{"formula": "tetragonal ordered LiCl0.8Br0.2", "sg": "I4/mmm, No. 139", "case": "12 GPa", "xc": "PET-OMAD-S (machine-learned potential)", "min. optical phonon freq. at Γ (imag. as negative) [cm^-1]": 60.22}